Simulation summary

aluminium, (0001)-oriented slab, approximately 7 Å thick, with In on the outermost Al sites
functional: DFT-PBEsol
mean nearest-neighbour (NN) spacing: 2.824 angstrom
distance between the outermost atomic planes: 5.677 angstrom
nearest-neighbor distance between a substituted site and the rest of the film: 3.273 angstrom

CdSiAs2 (space group R3m), (11-20) surface, 8.3 Å film
functional: DFT-PBE
mean nearest-neighbour (NN) spacing: 2.409 angstrom
film thickness measured between the outermost atomic centers: 7.559 angstrom
minimum nearest-neighbour distance: 2.278 angstrom

(11-20) wurtzite mercury(II) selenide surface (space group P6₃mc), 6.6 Å thick
functional: DFT (r2SCAN)
mean nearest-neighbour (NN) spacing: 2.620 angstrom
film thickness measured between the outermost atomic centers: 4.667 angstrom
minimum nearest-neighbour distance: 2.585 angstrom

indium metal, (001)-oriented slab, approximately 13 Å thick, with Mo on the outermost In sites
functional: DFT-PBE
mean nearest-neighbour (NN) spacing: 2.805 angstrom
distance between the outermost atomic planes: 9.305 angstrom
nearest-neighbor distance between a substituted site and the rest of the film: 2.715 angstrom

Pd2Si (space group P-62m), (10-10) surface, 16.7 Å film
functional: DFT (LDA)
mean nearest-neighbour (NN) spacing: 2.405 angstrom
film thickness measured between the outermost atomic centers: 15.09 angstrom
minimum nearest-neighbour distance: 2.325 angstrom

(0 0 1) rock-salt stannous selenide surface, 17.8 Å thick
functional: DFT-PBEsol
mean nearest-neighbour (NN) spacing: 2.797 angstrom
film thickness measured between the outermost atomic centers: 14.78 angstrom
minimum nearest-neighbour distance: 2.762 angstrom

(0 1 0) disilver sulfide surface (space group Cmcm), 3.5 Å thick
functional: DFT (r2SCAN)
mean nearest-neighbour (NN) spacing: 2.391 angstrom
film thickness measured between the outermost atomic centers: 2.942 angstrom
minimum nearest-neighbour distance: 2.365 angstrom

(0001) alpha-quartz silicon(IV) oxide surface, 5.5 Å thick
functional: DFT-PBE
mean nearest-neighbour (NN) spacing: 1.581 angstrom
film thickness measured between the outermost atomic centers: 4.667 angstrom
minimum nearest-neighbour distance: 1.524 angstrom

Sr2TiSnO6 (space group I4/m), (100) surface, 5.5 Å film
functional: DFT (LDA)
mean nearest-neighbour (NN) spacing: 1.990 angstrom
film thickness measured between the outermost atomic centers: 4.721 angstrom
minimum nearest-neighbour distance: 1.746 angstrom

ScTe₁₀V (space group Amm2), atomically thin sheet, 1L nanosheet
functional: PBE+D3(BJ)
mean nearest-neighbour (NN) spacing: 2.831 angstrom
distance between the outermost atomic planes: 5.189 angstrom
unit-cell parameter a: 3.857 angstrom
cell length b: 13.51 angstrom

(1 1 0) Co₂HfSc surface (space group Fm-3m), 4.4 Å thick
functional: DFT-PBE
mean nearest-neighbour (NN) spacing: 2.498 angstrom
film thickness measured between the outermost atomic centers: 2.519 angstrom
minimum nearest-neighbour distance: 2.483 angstrom

(11-20) ordered Zr₀.₅Ti₀.₅N surface (space group R-3m), 9.3 Å thick
functional: DFT (LDA)
mean nearest-neighbour (NN) spacing: 2.073 angstrom
film thickness measured between the outermost atomic centers: 7.604 angstrom
minimum nearest-neighbour distance: 1.959 angstrom

(1 1 1) gold surface (space group Fm-3m), 4.7 Å thick
functional: DFT-PBEsol
mean nearest-neighbour (NN) spacing: 2.886 angstrom
film thickness measured between the outermost atomic centers: 2.453 angstrom
minimum nearest-neighbour distance: 2.886 angstrom

PtS₄Sn (space group P2/m), atomically thin sheet, number of layers: 2
functional: PBE+D3(BJ)
mean nearest-neighbour (NN) spacing: 2.429 angstrom
distance between the outermost atomic planes: 8.164 angstrom
average interlayer distance d: 5.344 angstrom

(1 1 0) BrCaPSr surface (space group P4/mmm), 9.2 Å thick
functional: DFT-PBEsol
mean nearest-neighbour (NN) spacing: 2.921 angstrom
film thickness measured between the outermost atomic centers: 6.245 angstrom
minimum nearest-neighbour distance: 2.917 angstrom

(1 0 0) LaPdRuSn₂ surface (space group I-4m2), 6.7 Å thick
functional: DFT-PBE
mean nearest-neighbour (NN) spacing: 2.694 angstrom
film thickness measured between the outermost atomic centers: 5.247 angstrom
minimum nearest-neighbour distance: 2.551 angstrom

PbCdSSe (space group R3m), (11-20) surface, 6.0 Å film
functional: DFT-PBEsol
mean nearest-neighbour (NN) spacing: 2.544 angstrom
film thickness measured between the outermost atomic centers: 5.253 angstrom
minimum nearest-neighbour distance: 2.425 angstrom

(1 0 1) Pb₂Rh surface (space group I4/mcm), 11.2 Å thick
functional: DFT-PBE
mean nearest-neighbour (NN) spacing: 2.824 angstrom
film thickness measured between the outermost atomic centers: 9.563 angstrom
minimum nearest-neighbour distance: 2.709 angstrom

L12 Au3Ni (space group Pm-3m), (111) surface, 4.6 Å film
functional: DFT-PBEsol
mean nearest-neighbour (NN) spacing: 2.658 angstrom
film thickness measured between the outermost atomic centers: 2.459 angstrom
minimum nearest-neighbour distance: 2.658 angstrom

(0 0 1) Ag₂Al₂Cu surface (space group C2/m), 4.6 Å thick
functional: DFT-PBE
mean nearest-neighbour (NN) spacing: 2.693 angstrom
film thickness measured between the outermost atomic centers: 3.273 angstrom
minimum nearest-neighbour distance: 2.688 angstrom

(11-20) CNNbTi surface (space group R3m), 6.1 Å thick
functional: DFT-PBEsol
mean nearest-neighbour (NN) spacing: 2.040 angstrom
film thickness measured between the outermost atomic centers: 4.649 angstrom
minimum nearest-neighbour distance: 1.960 angstrom

(1 0 0) molybdenum diarsenide surface (space group C2/m), 15.8 Å thick
functional: DFT-PBEsol
mean nearest-neighbour (NN) spacing: 2.541 angstrom
film thickness measured between the outermost atomic centers: 14.07 angstrom
minimum nearest-neighbour distance: 2.445 angstrom

(1 1 0) Re₂TaTi surface (space group Fm-3m), 8.9 Å thick
functional: DFT-PBE
mean nearest-neighbour (NN) spacing: 2.683 angstrom
film thickness measured between the outermost atomic centers: 6.656 angstrom
minimum nearest-neighbour distance: 2.664 angstrom

(1 0 0) N₂TaW surface (space group Imm2), 4.4 Å thick
functional: DFT-PBE
mean nearest-neighbour (NN) spacing: 2.107 angstrom
film thickness measured between the outermost atomic centers: 2.784 angstrom
minimum nearest-neighbour distance: 2.078 angstrom

SSeW (space group Imm2), atomically thin sheet, 1L nanosheet
functional: PBE+D3(BJ)
mean nearest-neighbour (NN) spacing: 2.451 angstrom
distance between the outermost atomic planes: 3.410 angstrom
unit-cell parameter a: 3.223 angstrom
cell length b: 5.573 angstrom

(0 0 1) nickel monoaluminide surface (space group Pmmn), 5.1 Å thick
functional: DFT-PBE
mean nearest-neighbour (NN) spacing: 2.422 angstrom
film thickness measured between the outermost atomic centers: 3.312 angstrom
minimum nearest-neighbour distance: 2.422 angstrom

palladium, (311)-oriented slab, approximately 10 Å thick, with Co on the outermost Pd sites
functional: DFT-PBEsol
mean nearest-neighbour (NN) spacing: 2.565 angstrom
distance between the outermost atomic planes: 8.668 angstrom
nearest-neighbor distance between a substituted site and the rest of the film: 2.460 angstrom

(0001) epsilon-lutetium sesquisulfide surface, 6.0 Å thick
functional: DFT-PBEsol
mean nearest-neighbour (NN) spacing: 2.498 angstrom
film thickness measured between the outermost atomic centers: 3.903 angstrom
minimum nearest-neighbour distance: 2.460 angstrom

(1 0 0) ordered Ga₀.₅Al₀.₅N surface (space group Pmn2₁), 7.9 Å thick
functional: DFT-PBE
mean nearest-neighbour (NN) spacing: 1.870 angstrom
film thickness measured between the outermost atomic centers: 6.450 angstrom
minimum nearest-neighbour distance: 1.797 angstrom

(0 1 0) ordered Sn₀.₂₅Ge₀.₇₅Te surface (space group Cm), 4.2 Å thick
functional: DFT-PBEsol
mean nearest-neighbour (NN) spacing: 2.786 angstrom
film thickness measured between the outermost atomic centers: 2.313 angstrom
minimum nearest-neighbour distance: 2.761 angstrom

ordered GaTe₀.₅Se₀.₅ (space group P6₃mc), atomically thin sheet, number of layers: 2
functional: PBE+D3(BJ)
mean nearest-neighbour (NN) spacing: 2.518 angstrom
distance between the outermost atomic planes: 13.09 angstrom
average interlayer distance d: 8.175 angstrom

(11-20) GeHgSb₂ surface (space group R3m), 4.5 Å thick
functional: DFT-PBEsol
mean nearest-neighbour (NN) spacing: 2.608 angstrom
film thickness measured between the outermost atomic centers: 3.408 angstrom
minimum nearest-neighbour distance: 2.551 angstrom